Crystal; Symmetry; Method; Calculated DD-RSH-CAM E_g(min. direct) − E_g(fundamental) [eV]
CuAlTe2 (copper aluminum telluride); Pmc2_1, orthorhombic; DD-RSH-CAM with spin-orbit coupling; 0.00
GaSb3O6(PO4)2; R-3m, rhombohedral; DD-RSH-CAM with spin-orbit coupling; 0.02
(AsH3)(H2S)3(As4S4)4; P1, triclinic; DD-RSH-CAM with spin-orbit coupling; 0.02
Ca3Cd2As2S2; R-3m, rhombohedral; DD-RSH-CAM with spin-orbit coupling; 0.16